Calculated properties

crystal	symmetry	system	method	product ρλ of resistivity and mean free path (constant mean free path, along a) [×10⁻¹⁶ Ω m²]	product ρλ of resistivity and mean free path (constant mean free path, along b) [×10⁻¹⁶ Ω m²]	product ρλ of resistivity and mean free path (constant mean free path, along c) [×10⁻¹⁶ Ω m²]	product ρλ of resistivity and mean free path (constant mean free path, from the conductivity's mean over directions) [×10⁻¹⁶ Ω m²]
TiRuSi	Ima2	r2SCAN structure, axes c < a < b	GGA-PBEsol	18.1	63.6	54.4	33.6